Computed values

Compound & Symmetry & System & Method & Remark & Smallest-magnitude principal value of the ⁶⁹Ga hyperfine tensor [MHz] & Intermediate-magnitude principal value of the ⁶⁹Ga hyperfine tensor [MHz] & Gallium-69 hyperfine parameter along the principal axis of strongest coupling [MHz] \\
\hline
monoclinic Ga$_{2}$O$_{3}$ & - & C–Fe defect pair (CO–FeGa), charge +1, spin 2, on the Ga site with 6 O at a mean 2.00 Å and the O site with 3 Ga at a mean 1.87 Å, about Cs symmetry, nucleus: Ga with 6 O at 1.93 to 2.08 Å, 3.08 Å from the atom with the most spin, mean of 2 alike & DFT-HSE06 & may be spin-contaminated; the isotropic part lacks core polarization & 4.29 & 4.68 & 6.96 \\
GaN & - & Fe–Be defect pair (Fe$_\text{Ga}$–Be$_\text{i}$), charge +1, spin 2, about Cs symmetry, nucleus: Ga with 4 N at 1.92 to 1.96 Å, 3.15 Å from the atom with the most spin, mean of 2 alike & DFT-HSE06 & the isotropic part lacks core polarization & 9.78 & 10.4 & 13.5 \\
GaAs & - & N–Se defect pair (NAs–SeAs), charge 0, spin 1/2, about Cs symmetry, nucleus: Ga with 1 N at 2.04 Å, 2 As at 2.50 Å and 1 Se at 2.70 Å, with the most spin & DFT-HSE06 & this charge is never the stable one; the cell is far too small for this state; the isotropic part lacks core polarization & 1255 & 1256 & 1260 \\
sapphire (Al$_{2}$O$_{3}$) & - & Ga–Cu defect pair (Ga$_\text{Al}$–Cu$_\text{i}$), charge 0, spin 1/2, about C3 symmetry, nucleus: Ga with 3 O at 1.91 to 1.92 Å and 1 Cu at 2.10 Å, part of the defect and with the most spin & DFT-HSE06 & this charge is never the stable one; the isotropic part lacks core polarization & 5800 & 5800 & 5955 \\
zinc-blende GaP & F-43m & O on P's site next to a vacancy of Ga, charge 0, spin 1, about C3v symmetry, nucleus: Ga with 4 P at 2.36 to 2.37 Å, 4.6 Å from the atom with the most spin, mean of 6 alike & DFT-HSE06 & the isotropic part lacks core polarization & -4.17 & -4.34 & -4.61 \\